DFT results

r2SCAN meta-GGA run on monoclinic N2OScTa (C2/m) finished: calculated direct gap Eg^dir = 1.52 eV
HSE06 hybrid DFT run on monoclinic Al2MnS5V (Pm) finished: calculated direct gap Eg^dir = 1.76 eV
r2SCAN meta-GGA run on rhombohedral AgCuO4Y2 (R-3m) finished: calculated direct gap Eg^dir = 2.68 eV
HSE06 hybrid DFT run on monoclinic CoNa2NiO4 (P2/m) finished: calculated direct gap Eg^dir = 1.88 eV
r2SCAN+U run on monoclinic O6TiV2 (C2/m) finished: calculated direct gap Eg^dir = 1.21 eV
HSE06 hybrid DFT run on FeMoO3 (C2/m) finished: calculated direct gap Eg^dir = 1.06 eV, calculated density = 5.72 g/cm³, formation energy ΔEcp relative to the most competing phases = 74 meV atom⁻¹
HSE06 hybrid DFT run on monoclinic AlBBeMnO6 (C2) finished: calculated direct gap Eg^dir = 3.15 eV, calculated density = 4.17 g/cm³, formation energy ΔEcp relative to the most competing phases = 69 meV atom⁻¹
HSE06 hybrid DFT run on tetragonal CrO4Zr (I41md) finished: calculated direct gap Eg^dir = 1.44 eV
HSE06 hybrid DFT run on orthorhombic barium selenide (Immm) finished: calculated direct gap Eg^dir = 2.45 eV; vs measured: BaSe (NaCl structure, Fm-3m): smallest direct gap 3.66 eV (2 K, at X)
r2SCANh run on rhombohedral BeLi2N8Tc4 (R-3m) finished: calculated direct gap Eg^dir = 1.79 eV, calculated density = 6.33 g/cm³, formation energy ΔEcp relative to the most competing phases = 61 meV atom⁻¹
r2SCAN meta-GGA run on orthorhombic niobium trifluoride (Ibam) finished: calculated direct gap Eg^dir = 0.65 eV
HSE06+D3 run on Mg3SbP (C2/m) finished: calculated direct gap Eg^dir = 1.92 eV, calculated density = 3.17 g/cm³
HSE06 hybrid DFT run on Sr2Sn (Pnma) finished: calculated direct gap Eg^dir = 0.59 eV
HSE06 hybrid DFT run on monoclinic B3NO6 (C2) finished: calculated direct gap Eg^dir = 2.91 eV
r2SCAN0 run on trigonal F4NaNd (P3) (remark: 4f levels left out) finished: calculated direct gap Eg^dir = 10.98 eV
r2SCAN+rVV10 run on Si3S4 (C2) finished: calculated direct gap Eg^dir = 1.39 eV